Computed values

YAgTe2 [P-421m]; at 0 K, r2SCAN+rVV10; largest clamped Pockels coefficient r: 0.90 pm/V; largest clamped n³r: 26.7 pm/V; clamped n³r over the permittivity along the field in the best direction: 1.51 pm/V
GdCr3(BO3)4 [R32]; r2SCAN; volume: 9.7 Å³/atom
Ag2HgSnSe4 [Pmn21]; r2SCAN+rVV10; bulk modulus: 45 GPa
AgZnInTe3 [Cm]; r2SCAN; bulk modulus: 44 GPa
Sc3Al(30-31) surface [P63/mmc]; r2SCAN; work function: 3.45 eV
W2MoMn3B4 [Amm2]; r2SCAN; volume: 10.3 Å³/atom
AgGa2AsSe2 [I-4m2]; r2SCAN; electronic permittivity by r2SCAN: 9.35
K2Sb4O11 [C2/m], temperature: 300, mass of: K, mass: 132.9; Boltzmann equation in r2SCAN, with K's mass set to 132.9; share of the lattice thermal conductivity that is tunnelling between modes at 300 K by the Boltzmann equation in r2SCAN, with one element's mass changed: 28.72 %; share of the heat-carrying phonons' scattering that is by four-phonon collisions at 300 K by the Boltzmann equation in r2SCAN, with one element's mass changed: 15.1 %; free path beyond which half of the heat is carried at 300 K by the Boltzmann equation in r2SCAN, with one element's mass changed: 2.7 nm; lattice thermal conductivity along a at 300 K by the Boltzmann equation in r2SCAN, with one element's mass changed: 0.85 W/(m K); lattice thermal conductivity along b at 300 K by the Boltzmann equation in r2SCAN, with one element's mass changed: 1.34 W/(m K); lattice thermal conductivity along c at 300 K by the Boltzmann equation in r2SCAN, with one element's mass changed: 1.26 W/(m K)
Ag5Al2 [C2/c]; r2SCAN; bulk modulus: 108 GPa
beta-MgMoO4(110) surface [C2/m]; r2SCAN; ionization energy: 7.16 eV
HfNi2 [I4/mmm]; r2SCAN; net magnetic moment: 0.00 μB/atom
ZrGe [P213]; r2SCAN; volume: 19.6 Å³/atom
zeta-Fe2N-type W2C; r2SCAN; formation energy: -0.01 eV/atom; vs experimental value: W2C (phase not stated): formation enthalpy -0.091064 eV/atom (298 K)
Sc4PtGe3 [Pmm2]; r2SCAN, for the best-conducting or the mean polarisation (remark: above a zero of ε1 at 0.64 eV that is too damped to count); energy of the lowest plasmon for the best-conducting or the mean polarisation: 15.43 eV
Ga2AlP3 [I-4m2], (100) surface; r2SCAN; ionization energy: 5.70 eV
Tm13In2 [C2/m]; r2SCAN+rVV10; shear modulus: 29 GPa; Young's modulus: 72 GPa